DFT results

[PBEsol on rescaled r²SCAN geometries (VASP)] cubic gallium(III) arsenide (GaAs) (#216), Zr solute atom at an Ga lattice site, coherent TB on (111),, rotational twin, charge state +1 (remark: not checked against measurements; uncertain by about 0.005 eV from the potential step across the fault): segregation energy (on the site nearest the fault plane, negative if bound, from the side of the polar fault on which the guest's energy is lower) = -0.098 eV
[HSE06 on r²SCAN geometries] non-crystalline InGaZnO4 formed by cooling at 3 kelvin per picosecond, 24 Ga atoms, undefected host, quenched structure no. 8 (remark: such values missed their lab check; a learned potential made the glass): mean size of the quadrupole coupling C_Q of ⁷¹Ga (over all) = 15.2 MHz, mean size of the quadrupole coupling C_Q of ⁷¹Ga (over the 16 bonded to 4 O) = 16.4 MHz, mean size of the quadrupole coupling C_Q of ⁷¹Ga (over the 7 bonded to 5 O) = 12.8 MHz
[HSE06 on r²SCAN+rVV10 geometries] h-BN-like bulk GaN (layers kept flat) with 4.17% cation-site Be and 4.17% anion-site O substitution, σ = 0, single SQS configuration, Ga46Be2N46O2 (remark: this method missed its lab check): calculated band gap (counting any defect levels) = 2.7 eV
[r²SCAN+rVV10//rev-vdW-DF2] adsorbed SiClI on Co/Si-terminated CoSi(100) (remark: the same calculation in rev-vdW-DF2 missed its lab check; the slab's lower magnetic state isn't used): formation energy (against HCl(g), SiH4(g), HI(g) and H2(g)) = -3.30 eV
[r2SCAN meta-GGA] wurtzite Al0.75Sc0.25N with Y on 16.7% of the cation sites, (0001) film at +1% biaxial strain, one quasi-random Al28Sc12Y8N48 cell, single domain (remark: the same calculation in r2SCAN+rVV10 missed its lab check): piezoelectric constant d33,f of a clamped film (along its normal) = 14.96 pm/V
[harmonic transition-state theory on rev-vdW-DF2] reaction Ni(CH3NC(CH2)NCH3)(Me-amd)* → Ni(Me-amd)* + CH3NC(CH2)NCH3* on Si-terminated NiSi2(111), Me-amd: N,N'-dimethylacetamidinate (remark: this method missed its lab check on barriers): log10 of the forward rate constant in s⁻¹ (200 °C) = 10.8, log10 of the forward rate constant in s⁻¹ (300 °C) = 11.0, log10 of the forward rate constant in s⁻¹ (400 °C) = 11.2, log10 of the backward rate constant in s⁻¹ (300 °C, per site at unit coverages) = 2.5
[rev-vdW-DF2 with HSE06 band edges] monoclinic Al7BN8 (#8), As_Al center, chemically ordered alloy, 4b position with a first shell of 4 N at a mean radius of 1.90 Å, each μ fixed at its elemental-phase value (remark: not checked against measurements): formation energy with Fermi level in mid gap = 4.85 eV, most stable charge with Fermi level in mid gap = 2 e
[transition-state theory with Eckart tunneling on PW6B95-D3(BJ)//ωB97X-D3(BJ)] gas-phase reaction HfCp2Cl2 + HOSiH2OSiH2OH → Hf(OSiH2OSiH2OH)CpCl2 + CpH, path: direct proton transfer from the second OH; second reactant: a molecular model of a pair of neighbouring silanols; surface modeled: silica (remark: not checked against measurements; part of the path wasn't followed, so the barrier may be higher; a far lower saddle may exist): log10 of the rate constant in cm³ molecule⁻¹ s⁻¹ (100 °C, high-pressure limit) = -22.6, log10 of the rate constant in cm³ molecule⁻¹ s⁻¹ (200 °C, high-pressure limit) = -21.6, log10 of the rate constant in cm³ molecule⁻¹ s⁻¹ (300 °C, high-pressure limit) = -20.9, log10 of the rate constant in cm³ molecule⁻¹ s⁻¹ (400 °C, high-pressure limit) = -20.3
[a collision-limit estimate on CCSD(T)//PBE0-D3(BJ)] gas-phase reaction SiMeF3 → SiMeF2 + F (remark: not checked against measurements): log10 of an upper bound on the high-pressure rate constant in s⁻¹ (200 °C) = -58.0, log10 of an upper bound on the high-pressure rate constant in s⁻¹ (300 °C) = -44.7, log10 of an upper bound on the high-pressure rate constant in s⁻¹ (400 °C) = -35.4
[ωB97M-V//r²SCAN+rVV10] amorphous Ta2O5 surface with an OH density of 4.7 nm⁻², bis(ethylcyclopentadienyl)ruthenium adsorbed on a full inhibitor layer of butanethiol (bound by BuSH + OH* → C4H9S* + H2O; 3.1 per nm²), less one molecule per cell,, lateral cell area: 1.27 nm² (remark: not checked against measurements; one patch of a glass that a learned potential made; the slab has a lower form): molecular adsorption energy (negative if bound) = -1.56 eV
[r²SCAN+rVV10] a single Ag adatom on 4H-SiC(0001), with one H on each top Si atom, unreacted with the surface (remark: this method missed its lab check): binding energy against the free atom (positive if bound) = 0.37 eV
[PBE0-D4//rev-vdW-DF2] sublimation Al2(C6H14NO)2(Me)4(s) → Al2(C6H14NO)2(Me)4(g) (C6H14NO has SMILES CNCC(C)(C)C[O-]), 2 formula units per primitive cell of the P21/c molecular crystal (remark: the same calculation in rev-vdW-DF2 missed its lab check on differences between like compounds): static sublimation energy (no vibrations) = 123.5 kJ/mol, sublimation enthalpy at 298 K (estimated as the static energy minus 2RT) = 118.5 kJ/mol, D4 dispersion part of the static sublimation energy = 122.4 kJ/mol